Computed values

According to r2SCAN+rVV10, Sb on Se's site in rock-salt PbSe (Fm-3m) has a distance from the Sb atom to its nearest neighbour, Pb (charge -1) of 2.98 Å and a displacement of the Sb atom from the lattice site (charge -1) of 0.05 Å.